DFT results

GGA-PBEsol run on uncharged 180° domain wall in an SnS-type monolayer of SnS, at +2% strain along the armchair axis with the other axis held, started between two rows, two walls per 10 cells (remark: not checked against measurements; the walls overlap; the wall may be at a saddle, and functionals differ widely) finished: domain-wall energy per unit length (negative when stripes are favoured) = 12.32 meV/Å, maximum polar displacement between domain walls normalized to the single-domain value = 0.84
GGA-PBEsol run on uncharged 180° domain wall in an SnS-type monolayer of SnTe, at +4% strain along the armchair axis with the other axis held, started between two rows, two walls per 10 cells (remark: not checked against measurements; the walls overlap; the wall may be at a saddle, and functionals differ widely) finished: domain-wall energy per unit length (negative when stripes are favoured) = 9.52 meV/Å, maximum polar displacement between domain walls normalized to the single-domain value = 0.23
DFT-LDA run on uncharged 180° domain wall in an NbOI2-type monolayer of NbOBr2, at +2% strain along the metal-oxygen chain axis with the other axis held, started between two pairs of chains, two walls per 2 cells (remark: not checked against measurements; the wall may be at a saddle, and functionals differ widely) finished: domain-wall energy per unit length (negative when stripes are favoured) = 0.33 meV/Å, maximum polar displacement between domain walls normalized to the single-domain value = 0.99